Computed values

- hexagonal NaNbSeS (P6̄m2), (112̄0) facet, 8.5 Å thick film: DFT (LDA) surface energy 1.44 J/m²
- orthorhombic GaAl₂P₂As (Imm2), (010) facet, 17.8 Å thick film: DFT-r2SCAN (remark: doubtful: it includes the strain energy of another functional's geometry) surface energy 1.05 J/m²
- monoclinic Mn₂Fe₃ (C2/m), (100) facet, 6.9 Å thick film: SevenNet-0 (machine-learned potential) surface energy 2.02 J/m²
- tetragonal Sr₂CuO₄ (I4/mmm), (001) facet, 12.1 Å thick film: DFT-PBE (remark: doubtful: it includes the strain energy of another functional's geometry) surface energy 0.44 J/m²
- beta-nickel monoaluminide, (110) facet, 10.0 Å thick film: EAM (force field) surface energy 1.89 J/m²
- trigonal Mg₆S₃Te₂Se (P31m), (101̄0) facet, 12.8 Å thick film: PBEsol+D3(BJ) (remark: doubtful: it includes the strain energy of another functional's geometry) surface energy 0.55 J/m²
- hexagonal CoAg (P6̄m2), (112̄0) facet, 9.3 Å thick film: DFT-PBEsol surface energy 1.16 J/m²
- tetragonal FeCoPd (I4mm), (110) facet, 7.8 Å thick film: EAM (force field) surface energy 1.79 J/m²
- reidite (ZrSiO4) (I41/a), (001) surface, 10.6 Å film: DFT (LDA) (remark: doubtful: it includes the strain energy of another functional's geometry) surface energy 1.40 J/m²
- rhombohedral Al₂NP (R3m), (112̄0) facet, 3.4 Å thick film: PET-OMat-S+D3(BJ) (machine-learned potential) surface energy 0.71 J/m²
- tetragonal PbSnTe₂ (P4/mmm), (110) facet, 9.6 Å thick film: SCAN (remark: doubtful: it includes the strain energy of another functional's geometry) surface energy 0.25 J/m²
- rhombohedral InAlPAs (R3m), (112̄0) facet, 6.1 Å thick film: DFT-PBE (remark: doubtful: it includes the strain energy of another functional's geometry) surface energy 0.68 J/m²
- Sr2CuO3 (Immm), (100) surface, 3.6 Å film: DFT-PBE surface energy 0.81 J/m²
- vacancy-ordered double perovskite dicesium tin hexaiodide, (111) facet, 20.9 Å thick film: MACE-MPA-0 (machine-learned potential) surface energy 0.04 J/m²
- TiSi (Cmmm), (100) surface, 5.5 Å film: DFT-PBE surface energy 1.63 J/m²
- rutile-type ZrO2 (P42/mnm), (001) surface, 6.5 Å film: DFT-PBEsol surface energy 1.52 J/m² [experiment: ZrO2 (monoclinic, P21/c): mean surface energy 1.9 J/m² (surface enthalpy, derived from experimental data)]
- tetragonal Ti₂ZrCN₂ (I4mm), (110) facet, 6.5 Å thick film: DFT (LDA) (remark: doubtful: it includes the strain energy of another functional's geometry) surface energy 1.82 J/m²
- orthorhombic CoNiB₂ (Amm2), (010) facet, 8.8 Å thick film: WC (remark: doubtful: it includes the strain energy of another functional's geometry) surface energy 3.06 J/m²
- tetragonal Fe₂CoNi (P4/mmm), (110) facet, 6.2 Å thick film: DFT-PBE surface energy 1.97 J/m²
- rock-salt hafnium(III) nitride, (001) facet, 13.6 Å thick film: DFT-PBE surface energy 1.42 J/m²
- SnIn (C2/m), (010) surface, 6.7 Å film: DFT-PBEsol surface energy 0.43 J/m²
- tetragonal WMoSi₄ (P4/mmm), (101) facet, 5.9 Å thick film: DFT-PBEsol surface energy 2.54 J/m²
- monoclinic WMo₅ (P2/m), (100) facet, 10.9 Å thick film: DFT-PBE (remark: doubtful: it includes the strain energy of another functional's geometry) surface energy 3.04 J/m²
- 4H-Ag (P63/mmc), (0001) surface, 7.1 Å film: CHGNet 0.3.0 (machine-learned potential) surface energy 0.48 J/m² [experiment: Ag (Fm-3m): mean surface energy 1.13 J/m² (solid-vapor)]